Calculations on ScRhPtZn (F-43m) with r2SCAN meta-GGA yield an energy above competing phases of -6 meV/atom.
With r2SCAN+rVV10, we obtain for SnCaNa₅Sb (No. 160) an energy above competing phases of 11 meV/atom.
With r2SCAN meta-GGA, we obtain for W₂Si (No. 140) an energy above competing phases of 21 meV/atom and a states at Fermi level of 0.54 per eV per atom.
Calculations on SnPd₄Mg₂Si (No. 166) with r2SCAN meta-GGA yield an energy above competing phases of 46 meV/atom and a states at Fermi level of 0.36 per eV per atom.
Calculations on K₃BAs₂ (No. 15) with r2SCAN+rVV10 yield an energy above competing phases of 22 meV/atom.
Calculations on PbGeBr₂Cl₂ (No. 1) with rev-vdW-DF2 yield an energy above competing phases of 36 meV/atom.
With r2SCAN+rVV10, we obtain for CdSc₃N (No. 221) an energy above competing phases of -100 meV/atom and a states at Fermi level of 0.15 per eV per atom.
Calculations on Sn₂Tc (No. 87) with r2SCAN meta-GGA yield an energy above competing phases of 6 meV/atom and a states at Fermi level of 0.40 per eV per atom.
With r2SCAN+rVV10, we obtain for Mo₃Ti₂Si₃ (No. 1) an energy above competing phases of -21 meV/atom and a states at Fermi level of 0.51 per eV per atom.
With r2SCAN+rVV10, we obtain for WAlO₄ (No. 12) an energy above competing phases of -28 meV/atom.
With r2SCAN meta-GGA, we obtain for BaPtC3 (P6/mmm) an energy above competing phases of -13 meV/atom and a states at Fermi level of 0.29 per eV per atom.
With r2SCAN+rVV10, we obtain for PdIBr (P21/c) an energy above competing phases of -5 meV/atom.
Calculations on GaAl (I4/mmm) with r2SCAN meta-GGA yield an energy above competing phases of 48 meV/atom and a states at Fermi level of 0.33 per eV per atom.
Calculations on NbCuBr₃Cl₃ (No. 146) with r2SCAN+D4 yield an energy above competing phases of 19 meV/atom.
Calculations on CsNO₃ (No. 59) with r2SCAN+rVV10 yield an energy above competing phases of -148 meV/atom.
Calculations on Cu₃LiO₂ (No. 166) with HSE06 hybrid DFT yield an energy above competing phases of 51 meV/atom.
With r2SCAN+rVV10, we obtain for TaSbO₄ (No. 15) an energy above competing phases of 7 meV/atom.
With r2SCAN+D4, we obtain for MoWSe₄ (No. 25) an energy above competing phases of 24 meV/atom.
Calculations on ThO₄C (No. 38) with HSE06 hybrid DFT yield an energy above competing phases of 46 meV/atom.
With r2SCAN+rVV10, we obtain for LiClF₂ (No. 5) an energy above competing phases of 95 meV/atom.
With r2SCAN meta-GGA, we obtain for Cd₂B₅O₉At·H₂O (No. 1) an energy above competing phases of 48 meV/atom.
Calculations on Li2BaGeO4 (I-42m) with r2SCAN meta-GGA yield an energy above competing phases of 28 meV/atom.
Calculations on InSbSi₂Te₆ (No. 146) with r2SCAN+rVV10 yield an energy above competing phases of -2 meV/atom.
With r2SCAN meta-GGA, we obtain for PtCaSi (No. 109) an energy above competing phases of 22 meV/atom and a states at Fermi level of 0.40 per eV per atom.